First-principles data

When an ordered monolayer of the alcohol C4H10O (R-OH → RO* + ½ H2, R = butyl) on clean iridium (111) surface (4.49 molecules/nm², 2 per cell) is calculated with BEEF-vdW on rev-vdW-DF2 geometries (remark: not checked against measurements), the work function of the surface without the monolayer is 5.72 eV.
We ran r²SCAN+rVV10//rev-vdW-DF2 on TaBr5 adsorbed on the Si-terminated TaSi2(10-12) surface pre-covered by 13.8 H nm⁻² (A = 1.53 nm²) (remark: the same calculation in rev-vdW-DF2 missed its lab check on clean surfaces; it may split as it lands) and found that its adsorption energy (negative values indicate binding) is -1.16 eV.
When an O atom (bonded to 1 In and 2 Ga; 2.69 Å from the defect) at an O vacancy holding two H (charge 0; as two H on metals; the missing O was bonded to 1 In, 2 Ga and 1 Zn; nearest metals Ga at 2.0 Å, Ga at 2.2 Å, In at 2.3 Å, Zn at 2.8 Å and Ga at 3.4 Å) in amorphous indium gallium zinc oxide with an atomic ratio of In:Ga:Zn = 2:3:1 is calculated with r²SCAN (remark: such values missed their lab check; a learned potential made the glass), the ¹⁷O quadrupole coupling constant (C_Q) is 5.04 MHz and the EFG asymmetry parameter η is 0.47.
We ran r²SCAN ΔSCF on r²SCAN+rVV10 geometries on a C atom (in CH3AlCl; bonded to 3 H and Al) of reacted AlMe2Cl (split into CH3AlCl (on Cu and O) and CH3O (with O from the slab, with no bond to the surface)) on clean (111) surface of Cu2O (coverage = 0.81/nm2) (remark: not checked against measurements; another termination may be more stable; the surface is metastable, as it has a lower form; other products may be lower) and found that its C 1s BE shift from the vapor-phase Me2AlCl value for C with bonds to 3 H and Al is -0.87 eV, its initial-state contribution to the C 1s core-level shift relative to C bonded to 3 H and Al in gaseous AlMe2Cl is 0.39 eV and its screening (final-state) component of the C 1s XPS shift relative to C bonded to 3 H and Al in free Me2AlCl molecules is -1.26 eV.
When the second transition state in the aqueous cleavage of the W-O bond of WO2(OH)-OWO2OH (a cluster model of WO3) by F⁻ (1 further explicit water, etchant at 1 mol/L, a path on which the metal first binds the new group; at this point: W-O forms, W-O breaks and H transfer) is calculated with B3LYP-D4/C-PCM, the d(W–O) for the bond to the leaving group is 2.657 angstrom and the imag. freq. (abs. value) is 695 cm-1.
We ran HSE06 on r²SCAN geometries on a Zn atom (bonded to 4 O; 3.39 Å from the defect) at an O vacancy holding one H (charge -1; as H on metal; the missing O was bonded to 4 In; nearest metals In at 1.7 Å, In at 2.4 Å, In at 2.5 Å, In at 2.5 Å and Zn at 2.8 Å) in a-In-Zn-O (cation ratio In:Zn = 2:1) (remark: such values missed their lab check; a learned potential made the glass; it may ionize in a larger cell; metals trap two of the electrons, and in HSE06 such forms are almost never as stable as charge +1; includes a lasting rearrangement of the glass; the sign means little, as η is near 1) and found that its ⁶⁷Zn C_Q is 10.5 MHz.
When the step SiCl4* → SiCl3* + Cl* on Cp-precovered CoSi(100) (Co/Si termination, 1.9 Cp nm⁻²) (A = 1.56 nm²) is calculated with harmonic transition-state theory on rev-vdW-DF2 (remark: this method missed its lab check on clean surfaces' barriers; DFT didn't follow the whole path; may be too fast, as any rise to the separated fragments isn't counted), the 200 °C forward rate constant, log10(k/s⁻¹) is 8.8, the 300 °C forward rate constant, log10(k/s⁻¹) is 9.5 and the 400 °C forward rate constant, log10(k/s⁻¹) is 9.9.
We ran LAK + Landauer transport on W-for-Si substitution at the (011) twin boundary of MnP-structure NiSi (segregant areal density 3.01 nm^-2) (remark: the same calculation in r2SCAN missed its lab check on pure metals' clean boundaries; the solute changed the boundary's structure; may not be converged) and found that its solute contribution to the specific grain boundary resistance is 1.3 fΩ m², its ASR (area-specific resistance) is 3.18 fΩ m², its mean electron reflectance is 64.1 % and its specific Landauer conductance (per unit area) is 0.2013 ×10¹⁵ S/m².